DFT results

La<sub>2</sub>Rh<sub>2</sub>CuGe<sub>3</sub> (space group Amm2) by r2SCAN => interband contribution to ε<sub>2</sub> at 0.5 eV 37, interband contribution to ε<sub>2</sub> at 0.75 eV 25, interband contribution to ε<sub>2</sub> at 1 eV 23, interband contribution to ε<sub>2</sub> at 1.25 eV 22, interband contribution to ε<sub>2</sub> at 1.5 eV 17, interband contribution to ε<sub>2</sub> at 2 eV 15
Tl<sub>2</sub>Cu<sub>2</sub>MnTe<sub>4</sub> (space group C2/m) by r2SCAN+rVV10 => enthalpy of formation -0.29 eV per atom